We ran PET-OMat-S (machine-learned potential) on cubic Y-Cd compound YCd3 [Fm-3m, #225] (at 4 GPa) and found that its lowest ω_opt(Γ) (< 0 if imaginary) is 107.7 cm^-1.

We ran DFT (PBEsol) on rock-salt CsI (-1.5% biaxial strain in the (001) plane) and found that its lowest ω_opt(Γ) (< 0 if imaginary) is 58.97 cm^-1.

When anhydrite (CaSO4) (-1.6% biaxial strain in the (001) plane) is calculated with DFT (PBEsol), the lowest ω_opt(Γ) (< 0 if imaginary) is 62.12 cm^-1, the average high-frequency dielectric constant is 2.774 and the n_∞ (orientational average) is 1.666. In experiments on unstrained CaSO4 (anhydrite, Cmcm), the electronic permittivity is 2.5 (polycrystal, optical frequencies) and the refractive index is 1.575.

When monoclinic Cd4 Cl1 I1 Sb6 [C2, #5] is calculated with PET-OMat-S (machine-learned potential), the lowest ω_opt(Γ) (< 0 if imaginary) is 24.42 cm^-1.

When monoclinic yttrium scandium aluminum nitride Y6ScAlN8 [C2/m, #12] is calculated with PET-MAD-S 1.6+D3(BJ) (machine-learned potential), the lowest ω_opt(Γ) (< 0 if imaginary) is -97.33 cm^-1.

When orthorhombic O2 Os1 S2 Sr2 [Imm2, #44] is calculated with MACE-MPA-0 (machine-learned potential), the lowest ω_opt(Γ) (< 0 if imaginary) is -76.36 cm^-1.

We ran PBE+D3(BJ) on trigonal As1 Cl1 Ti1 [P3m1, #156] and found that its lowest ω_opt(Γ) (< 0 if imaginary) is 141.1 cm^-1.

We ran MACE-MPA-0 (machine-learned potential) on CeTi2Ga2Sb [P4mm] and found that its lowest ω_opt(Γ) (< 0 if imaginary) is 53.42 cm^-1.